DFT results

Formula & Symmetry & System & Method & Result \\
\hline
MgSnP2 & I-42d & - & hybrid DFT (HSE06) & total magnetic moment per atom 0.00 μB per atom \\
Sr$_2$MnTeO$_6$ & P2$_1$/c, no. 14 & - & hybrid DFT (HSE06) & calculated direct band gap 2.81 eV; theoretical density 5.80 g/cc; energy above the lowest-energy combination of other phases -26 meV per atom \\
Y$_5$BeS$_4$ & I4/m, no. 87 & - & DFT (r2SCAN) & theoretical density 4.50 g/cc; energy above the lowest-energy combination of other phases 7 meV per atom; cohesive energy 5.47 eV atom⁻¹; electronic density of states at the Fermi level N(E$_F$) 0.30 per eV per atom \\
MgPt$_5$Ge & P4/mmm, no. 123 & - & r2SCAN with the RPA's correction & mean energy of a vacancy set including the random-phase approximation correction 1.67 eV \\
U$_5$O$_4$S$_5$ & I4/mmm, no. 139 & - & DFT-PBEsol & cell volume per atom 16.9 Å3/atom \\
LiSr3Pd & Pnma & (001) surface & DFT (r2SCAN) & vacuum work function 2.74 eV \\
Ruddlesden-Popper Ca$_2$MnO$_4$ & I4$_1$/acd, no. 142 & - & DFT (r2SCAN) & cell volume per atom 11.5 Å3/atom \\
RbMo3Se3 & P63/m & - & DFT (r2SCAN) & cell volume per atom 24.7 Å3/atom \\